Simulation summary

We ran r²SCAN+rVV10 on CuAu-type InGaAs2 and found that its total magnetic moment per atom is 0.0 μB per atom. We ran phonons alone in r²SCAN, at 300 K on Sc2BiSe (No. 187) and found that its electron MFP at 300 K from r²SCAN is 6.5 nm.